Calculated properties

According to HSE06-D3(BJ)//r2SCAN+rVV10, the reaction O-H* + SiH2I2 → O-SiHI2* + H2 (first ligand exchange) on a-SiO₂ at a surface coverage of 4.1 OH/nm² (A_cell = 1.45 nm²) (remark: r2SCAN+rVV10 missed its lab check on barriers; a lower path may exist; one patch of a glass that a learned potential made) has an activation energy from the adsorbed state of 1.46 eV, an E_TS relative to the separated reactants of 0.50 eV, an E(TS) − E(adsorbed products) of 1.84 eV and an overall activation energy (maximum energy increase from any state to any later state, including desorption) of 1.46 eV. According to RPBE//r2SCAN+rVV10, the reaction Cl* + H* → HCl(g) (recombinative desorption) at the two atoms of one dimer (Ge-Cl and Ge-H) on otherwise hydrogen-terminated Si(001) 2x1 surface (in-plane supercell area 2.36 nm²) (remark: r2SCAN+rVV10 missed its lab check on barriers; no saddle was found) has an energy barrier of 1.57 eV. At the rev-vdW-DF2//r2SCAN+rVV10 level, the etch step (*Si)2(*SiF)Si• + NF3(g) → (*Si)2(*SiF)SiF + NF2(g) (the dangling bond taking F from NF3) on Si(100)-(2×1), with one F on each dimer atom (1.18 nm² cell) (remark: r2SCAN+rVV10 missed its lab check on barriers; semilocal DFT tends to lower or remove radicals' barriers) shows an activation energy from the adsorbed state of 0.06 eV, a barrier height relative to the separated reactants of -0.13 eV, an E(TS) − E(adsorbed products) of 2.90 eV and an overall activation energy (maximum energy rise from any state to any later state, desorption included) of 0.12 eV. According to rev-vdW-DF2//r2SCAN+rVV10, the reaction N-Si(SiCl3)Cl2* + NH3 → N-Si(SiCl3)Cl(NH2)* + HCl (co-reactant's ligand exchange; following N-H* + Si2Cl6 → N-Si(SiCl3)Cl2* + HCl; the grafted Si is bonded to one NH of the surface; SiCl3 = trichlorosilyl) on β-phase Si₃N₄(0001) with surface group densities of 6.0 nm⁻² (NH₂) and 6.0 nm⁻² (NH) (in-plane supercell area 1.50 nm²) (remark: r2SCAN+rVV10 missed its lab check on barriers; the saddle may be that of another motion) has an activation energy from the adsorbed state of 0.64 eV, a transition state energy with respect to the isolated reactants of 0.15 eV, a reverse barrier height with respect to an intermediate of 0.41 eV and an overall activation energy, largest rise from any state to a later one, with desorption included of 0.89 eV.